Computed values

We ran r2SCAN on Mn$_2$FeGe$_3$ (#65) and found that its shear modulus is 84 GPa and its Young's modulus is 206 GPa.
When Fm-3m Au(100) on Cmcm KCuO2(010) is calculated with r2SCAN+rVV10 (remark: this method failed a lab check: work of separation), the work of separation is 0.313 J/m².
When I-42d CuAlS2(101) on I-42m Zr3GeO8(103) is calculated with r2SCAN+rVV10, the work of separation is 1.27 J/m², the shortest distance across is 1.74 Å and the interface dipole is 0.0631 eV.
We ran r2SCAN+rVV10 on Pm-3m TbZn(100) on P4/nmm ZrSiS(001), fit 2 and found that its work of separation is 1.96 J/m², its shortest distance across is 2.63 Å and its contact potential is -1.72 eV.
We ran r2SCAN on CaAgSi$_2$ (#63) and found that its shear modulus is 48 GPa and its Young's modulus is 119 GPa.
When the Ir$_3$Si$_4$(100)/t-ZrO$_2$(001) interface is calculated with r2SCAN+rVV10 (remark: this method failed a lab check: work of separation), the work of separation is 1.74 J/m².
We ran r2SCAN+rVV10 on the monoclinic MoO$_2$(10-1)/PtCoO$_2$(0001) interface, fit 2 and found that its work of separation is 3.74 J/m², its shortest distance across is 1.97 Å and its contact potential is -0.483 eV.
When Pm-3m FeCo(110) on R-3m BaGeF6(01-12) is calculated with r2SCAN+rVV10, the shortest distance across is 2.07 Å and the interface dipole is 1.02 eV.